Computed values

compound; space group; theory; result
CCuZr2; Cmcm, orthorhombic; r²SCAN; "mean Bader charge (Zr) 1.62 e; mean Bader charge (Cu) -1.06 e; mean Bader charge (C) -2.17 e"
Na2Se·5H2O; Cmcm, orthorhombic; r2SCAN+rVV10; "mean Bader charge (Na) 0.89 e; mean Bader charge (O) -1.26 e; mean Bader charge (H) 0.58 e; mean Bader charge (Se) -1.26 e"
Al2AuMo; P4/mmm, tetragonal; r²SCAN; "mean Bader charge (Mo) -1.02 e; mean Bader charge (Au) -2.05 e; mean Bader charge (Al) 1.54 e"
CuF3K; P4/mbm, tetragonal; r2SCAN+U; "mean Bader charge (K) 0.90 e; mean Bader charge (Cu) 1.43 e; mean Bader charge (F) -0.78 e"
NbO12Sc6; R-3, rhombohedral; r²SCAN; "mean Bader charge (Sc) 2.11 e; mean Bader charge (Nb) 2.90 e; mean Bader charge (O) -1.30 e"
Al2Ca2FeO13Si3; P2_1/m, monoclinic; r2SCAN+U; "mean Bader charge (Ca) 1.65 e; mean Bader charge (Fe) 1.97 e; mean Bader charge (Al) 2.60 e; mean Bader charge (Si) 3.32 e; mean Bader charge (O) -1.57 e"
Au4Ba2GeZn3; P-4m2, tetragonal; r²SCAN; "mean Bader charge (Ba) 1.33 e; mean Bader charge (Au) -0.90 e; mean Bader charge (Zn) 0.31 e; mean Bader charge (Ge) 0.03 e"
Br8InNpPb2; P2/m, monoclinic; r2SCAN+U; "mean Bader charge (Pb) 1.24 e; mean Bader charge (In) 0.76 e; mean Bader charge (Np) 2.00 e; mean Bader charge (Br) -0.66 e"
AlF6K2Tl; R-3, rhombohedral; r²SCAN; "mean Bader charge (K) 0.90 e; mean Bader charge (Tl) 0.88 e; mean Bader charge (Al) 2.63 e; mean Bader charge (F) -0.89 e"
BiGaS6V2; P2_1/m, monoclinic; r2SCAN+rVV10; "mean Bader charge (Bi) 1.34 e; mean Bader charge (Ga) 1.31 e; mean Bader charge (V) 1.53 e; mean Bader charge (S) -0.95 e"
Cs2Cu4Gd4S9; C2/m, monoclinic; r²SCAN; "mean Bader charge (Cs) 0.79 e; mean Bader charge (Gd) 1.90 e; mean Bader charge (Cu) 0.45 e; mean Bader charge (S) -1.22 e"
Ag2Ba6Pt; P2_1/c, monoclinic; r²SCAN; "mean Bader charge (Ba) 0.85 e; mean Bader charge (Pt) -1.89 e; mean Bader charge (Ag) -1.60 e"
Al3Ca2Pt4Si; P-4m2, tetragonal; r²SCAN; "mean Bader charge (Ca) 1.44 e; mean Bader charge (Pt) -2.32 e; mean Bader charge (Al) 1.91 e; mean Bader charge (Si) 0.66 e"
Cl6Li2NaSb; R3, rhombohedral; r²SCAN; "mean Bader charge (Na) 0.89 e; mean Bader charge (Li) 0.92 e; mean Bader charge (Sb) 1.72 e; mean Bader charge (Cl) -0.74 e"
YNiSn2; Immm; r²SCAN; "mean Bader charge (Y) 1.63 e; mean Bader charge (Ni) -0.73 e; mean Bader charge (Sn) -0.45 e"
Cr3FO12Sr5; P6_3, hexagonal; r2SCAN+U; "mean Bader charge (Sr) 1.67 e; mean Bader charge (Cr) 2.07 e; mean Bader charge (O) -1.14 e; mean Bader charge (F) -0.87 e"
Li2MgO6Pt2; C2/m, monoclinic; r²SCAN; "mean Bader charge (Li) 0.92 e; mean Bader charge (Mg) 1.75 e; mean Bader charge (Pt) 1.52 e; mean Bader charge (O) -1.10 e"
CaI6KSb; P312, trigonal; r2SCAN+rVV10; "mean Bader charge (K) 0.84 e; mean Bader charge (Ca) 1.52 e; mean Bader charge (Sb) 1.10 e; mean Bader charge (I) -0.58 e"
CdInRh2; Fm-3m, cubic; r²SCAN; "mean Bader charge (Rh) -0.54 e; mean Bader charge (Cd) 0.40 e; mean Bader charge (In) 0.68 e"
C12H11Cl2HgNOS; P-1, triclinic; r2SCAN+rVV10; mean Bader charge (Cl) -0.49 e
Co3LaSn2; P6_3/mmc, hexagonal; r²SCAN; "mean Bader charge (La) 1.37 e; mean Bader charge (Co) -0.15 e; mean Bader charge (Sn) -0.46 e"
Co3CrMn2; Cmmm, orthorhombic; r²SCAN; "mean Bader charge (Cr) 0.64 e; mean Bader charge (Mn) 0.47 e; mean Bader charge (Co) -0.53 e"
Y2NiRh2; Immm; r²SCAN; "mean Bader charge (Y) 1.63 e; mean Bader charge (Ni) -0.49 e; mean Bader charge (Rh) -1.38 e"
AgLa2OSc; P4/mmm, tetragonal; r²SCAN; "mean Bader charge (La) 1.12 e; mean Bader charge (Sc) 0.91 e; mean Bader charge (Ag) -1.64 e; mean Bader charge (O) -1.51 e"